Compound	Space group	System	Method	Result
BaAu2SnS4	I222	-	DFT (PBEsol)	mean electron effective mass 0.40 electron masses
Sn2Ge3C5Si2	P1	-	DFT (r2SCAN)	mean distance from C to its 4 nearest neighbours 1.997 Å
LiAlS2O8	C2/m	-	hybrid DFT (HSE06)	theoretical band gap 7.90 eV
GaAl3N3P	Amm2	-	DFT (PBEsol)	formation energy -0.82 eV per atom
L10 IrMn	P4/mmm	+2.25% uniaxial strain along [001], other dimensions held	PBEsol+DMFT	largest lasting moment of a d shell in the paramagnet 3.166 μB; largest instantaneous moment of a d shell 3.436 μB
NaTlTe2	R-3m	-	DFT (r2SCAN)	density of states within about 0.2 eV of the Fermi level 0.409 states/eV per atom; mean Fermi velocity 3.296 10⁵ m/s
B2 cobalt monosilicide	-	under biaxial strain of -2.25% in the (001) plane	PET-OMat-S (machine-learned potential)	volume 10.8 Å³ per atom
Ba3Mg2Cu2P4	P-3m1	-	WC	lowest optical phonon at the zone centre (negative if imaginary) 55.07 cm⁻¹
VZn2Ga	P4/mmm	-	RPA@r²SCAN	formation energy -0.18 eV per atom
SrAl2P2	P63/mmc	-	DFT (r2SCAN)	bulk modulus 70 GPa
CrB-type YGe	-	biaxially strained by +1.6% in the (001) plane, cell otherwise fixed	HSEsol	lowest optical phonon at the zone centre (negative if imaginary) 108.3 cm⁻¹
In3Ga2Al2P7	I-4m2	-	hybrid DFT (HSE06)	formation energy -0.48 eV per atom
BeZn2STe2	P63mc	-	DFT (r2SCAN)	hole mass (harmonic mean over directions) 0.321 m_e
Rb2Ra2S3	C2/m	-	PET-MAD-S 1.6 (machine-learned potential)	volume 42.3 Å³ per atom
HfZrSi2O8	I-4m2	-	DFT (r2SCAN)	density 5.782 g/cm³; mean distance to the nearest neighbour 1.707 Å; lattice constant a 6.603 Å; lattice constant c 5.980 Å; mean distance from Si to its 4 nearest neighbours 1.623 Å
BaPbMgO2Br2	Cm	-	DFT (PBEsol)	static dielectric constant 13.0